Formula  Case  Theory  Remark  Result
amorphous oxide of In and Zn in the atomic ratio 1:1  In atom (bonded to 6 O; 3.39 Å from the defect) at an O vacancy holding two H (charge 0; as two H on metals; the missing O was bonded to 4 In; nearest metals In at 2.1 Å, In at 2.1 Å, In at 2.3 Å, In at 2.5 Å and In at 3.5 Å)  HSE06 on r2SCAN geometries  such values missed their lab check, which had only other elements; a learned potential made the glass; includes a lasting rearrangement of the glass  ¹¹⁵In nuclear quadrupole coupling constant (C_Q) -274 MHz
amorphous InGaZnO4 generated with a cooling rate of 3 K/ps  In atom (bonded to 6 O at 2.09 to 2.34 Å), defect-free quenched configuration #5  r2SCAN with semicore states  such values missed their lab check, which had only other elements; a learned potential made the glass; the sign means little, as η is near 1  ¹¹⁵In nuclear quadrupole coupling constant (C_Q) 117 MHz
amorphous phase of In-Ga-Zn-O with 2:1:1 cation stoichiometry  In atom (bonded to 5 O at 2.09 to 2.20 Å), defect-free quenched configuration #5  HSE06 on r2SCAN geometries  such values missed their lab check, which had only other elements; a learned potential made the glass  ¹¹⁵In nuclear quadrupole coupling constant (C_Q) 166 MHz
amorphous phase of In-Ga-Zn-O with 3:1:1 cation stoichiometry  In atom (bonded to 5 O; to 6 O without the defect; 3.09 Å from the defect) at interstitial H (charge +1; as a hydroxyl; nearest metals Ga at 2.4 Å, Zn at 2.7 Å, Zn at 2.8 Å, Zn at 2.9 Å and Ga at 3.0 Å)  DFT (r2SCAN)  such values missed their lab check, which had only other elements; a learned potential made the glass  ¹¹⁵In nuclear quadrupole coupling constant (C_Q) -415 MHz; electric field gradient asymmetry parameter 0.56
In2O3 (amorphous)  In atom (neighbours O at 2.11, 2.15, 2.21, 2.25 and 2.31 Å; H at 1.90 Å; nearest metal In at 3.18 Å; 1.9 Å from the defect) at interstitial H (charge -1; as H on metal; nearest metals In at 1.9 Å, In at 2.0 Å, In at 2.8 Å, In at 2.8 Å and In at 3.1 Å)  LAK on r2SCAN geometries  such values missed their lab check, which had only other elements; a learned potential made the glass; usually not the lowest form at this charge; includes a lasting rearrangement of the glass  ¹¹⁵In nuclear quadrupole coupling constant (C_Q) -187 MHz; electric field gradient asymmetry parameter 0.63
amorphous In-Ga-Zn oxide (In:Ga:Zn = 3:1:2)  In atom (bonded to 4 O; to 5 O without the defect; 3.52 Å from the defect) at an O vacancy (charge +2; the missing O was bonded to 2 In and 1 Ga; nearest metals Ga at 2.4 Å, In at 2.6 Å, Ga at 3.2 Å, In at 3.3 Å and Zn at 3.4 Å)  HSE06 on r2SCAN geometries  such values missed their lab check, which had only other elements; a learned potential made the glass  ¹¹⁵In nuclear quadrupole coupling constant (C_Q) -312 MHz
amorphous oxide of In and Ga in the atomic ratio 1:1  In atom (with a share of the trapped electrons; neighbours O at 2.15, 2.24, 2.24, 2.30 and 2.44 Å; nearest metal Ga at 2.68 Å; 2.86 Å from the defect) at interstitial H (charge -1; as a hydroxyl; nearest metals Ga at 2.4 Å, Ga at 2.5 Å, Ga at 2.5 Å, Ga at 2.8 Å and In at 2.9 Å)  LAK on r2SCAN geometries  such values missed their lab check, which had only other elements; a learned potential made the glass; it may ionize in a larger cell; metals trap two of the electrons, and in HSE06 such forms are almost never as stable as charge +1; includes a lasting rearrangement of the glass  ¹¹⁵In nuclear quadrupole coupling constant (C_Q) -311 MHz; electric field gradient asymmetry parameter 0.71
amorphous phase of In-Ga-Zn-O with 5:1:3 cation stoichiometry  In atom (bonded to 5 O at 2.08 to 2.37 Å), defect-free quenched configuration #4  DFT (r2SCAN)  such values missed their lab check, which had only other elements; a learned potential made the glass  ¹¹⁵In nuclear quadrupole coupling constant (C_Q) 158 MHz; electric field gradient asymmetry parameter 0.46